Q: What does HSE06 give for Al on Si's site next to Al on Si's site in diamond cubic Si [Fd-3m] (charge -1, spin 1/2, about D3d symmetry, nucleus: Si with 4 Si at 2.35 to 2.36 Å, 3.74 Å from the atom with the most spin, mean of 6 alike) (remark: the isotropic part lacks core polarization)?
A: The ²⁹Si A-tensor principal component of least magnitude is -12.9 MHz, the ²⁹Si A-tensor principal component of second-largest magnitude is -13.5 MHz and the largest-magnitude principal component of A(²⁹Si) is -23.5 MHz.